Formula & Symmetry & Case & measured & Method & Remark & Magnetic moment [μB/atom] \\
\hline
CoFe$_{4}$ & - & (100) film, ≈11-Å-thick layer, film plane {211} in the underlying cubic frame, outermost Fe exchanged for Ru & - & GGA-PBE & - & 1.9 \\
RuCoGeSi & - & (100) film, about 14 Å thick (on the ordered crystal's own axes) & - & GGA-PBEsol & - & 0.1 \\
L12 Fe3Ni & Pm-3m & - & - & GGA-PBEsol & doubtful & 1.9 \\
tetragonal FeHfCu$_{6}$Sb$_{4}$ & I4mm & - & - & GGA-PBE & - & 0.2 \\
orthorhombic ordered Na$_{0.5}$Li$_{0.5}$CrF$_{4}$ & Immm & - & - & HSEsol & - & 0.5 \\
rhombohedral Bi$_{2}$MnSe$_{2}$Te$_{2}$ & R3m & - & - & LDA & - & 0.7 \\
L12 Ni$_{3}$Pt & - & - & saturation moment per atom = 0.38 μB (Cu3Au type (L1_2), ordered, annealed, ordered; extrapolated to 0 K) & r²SCAN & - & 0.7 \\
RuCoSi2 & P21 & (001) surface, 13.7 Å film & - & GGA-PBEsol & - & 0.1 \\
B2 FeCo(110) surface & Pm$\bar{3}$m & slab thickness = 9.9 Å & - & GGA-PBEsol & - & 2.2 \\
1T-MnLi$_{2}$O$_{2}$(0001) surface & - & slab thickness = 10.5 Å & - & GGA-PBE & - & 1.0 \\
dhcp Co(10$\bar{1}$0) surface & - & slab thickness = 4.3 Å & - & GGA-PBE & - & 1.7 \\
CaCo2As2 & I4/mmm & (101) surface, 7.5 Å film & - & GGA-PBE & - & 0.0 \\
Fe6PtSi & P4/mmm & - & - & GGA-PBE & - & 1.8 \\
tetragonal MnNaP(100) surface & P4/nmm & slab thickness = 5.6 Å & - & LDA & - & 0.8 \\
rhombohedral Ni$_{3}$FeAg$_{2}$O$_{8}$ & R$\bar{3}$m & - & - & GGA-PBE & doubtful & 0.0 \\
rutile MoO$_{2}$(100) surface & - & slab thickness = 7.0 Å & - & optB88-vdW & doubtful: the run may have ended in a false, metastable or unconverged electronic or spin state & 0.3 \\
tetragonal Ni$_{2}$Fe(100) surface & I4/mmm & slab thickness = 3.8 Å & - & GGA-PBE & - & 1.5 \\
rutile VO$_{2}$(001) surface & - & slab thickness = 7.0 Å & - & revPBE & - & 0.2 \\
tetragonal Sn$_{2}$Co$_{2}$Th(100) surface & P4/nmm & slab thickness = 8.8 Å & - & GGA-PBEsol & - & 0.0 \\
Ag & - & (0001) film, t ≈ 7 Å, outermost Ag atoms replaced with Co & - & GGA-PBE & - & 1.2 \\
Mn2CoZnF8 & P2/m & - & - & LDA+U & - & 1.1 \\
rhombohedral CrCdTe$_{2}$ & R3m & - & - & GGA-PBEsol & - & 1.0 \\
tetragonal VF$_{2}$ & P4$_{2}$/mnm & - & - & LDA & - & 1.0 \\
TiCrI6 & R3 & sheet, 3 layers & - & PBE+D3(BJ) & - & 0.5 \\
hexagonal Mn$_{6}$YGe$_{6}$ & P6/mmm & - & - & GGA-PBE & - & 0.9 \\
orthorhombic MnCrNb$_{2}$P$_{2}$(100) surface & Pmn2$_{1}$ & slab thickness = 7.0 Å & - & GGA-PBEsol & - & 0.5 \\
orthorhombic VTiO$_{4}$(100) surface & Pmn2$_{1}$ & slab thickness = 3.7 Å & - & GGA-PBEsol & - & 0.2 \\
weberite GaNiNa$_{2}$F$_{7}$ & - & - & - & HSE & not the ground state & 0.2 \\
K2NiF4-type CrSr$_{2}$O$_{4}$(001) surface & - & slab thickness = 19.1 Å & - & r²SCAN & - & 0.3 \\
trigonal FeCl$_{3}$ & P312 & sheet, number of layers: 1 & - & GGA-PBEsol & - & 1.2 \\
orthorhombic CuNiCo & Imm2 & - & - & revPBE & - & 0.8 \\
Fe3Ni2 & R-3m & (0001) surface, 4.1 Å film & - & GGA-PBE & - & 2.0 \\